First-principles data

Formula; Space group; Case; Functional; Remark; Result
hexagonal Ru; No. 194; unsupported nanowire of diameter 0.44 nm with its axis along [21̄1̄0], made, 3 atoms per unit cell; DFT-r2SCAN; magnetic here, unlike the bulk, perhaps spuriously; "max. site magnetic moment 1.26 μ_B; algebraically smallest magnetic moment on any atom (largest moment defined as positive) 0.62 μ_B; sum of local magnetic moments per 3-atom cell 2.50 μ_B"
amorphous InGaZnO₄ quenched at 270 K/ps; -; "Zn atom (bonded to 4 O; 3.88 Å from the defect) at interstitial H (charge -1; as a hydroxyl; nearest metals Ga at 2.3 Å, Ga at 2.6 Å, In at 2.9 Å, Ga at 2.9 Å and Zn at 3.0 Å)"; HSE06 on r2SCAN geometries; "such values missed their lab check; a learned potential made the glass; metals trap two of the electrons, and in HSE06 such forms are almost never as stable as charge +1; includes a lasting rearrangement of the glass"; ⁶⁷Zn quadrupole coupling C_Q (eQV_zz/h) -8.7 MHz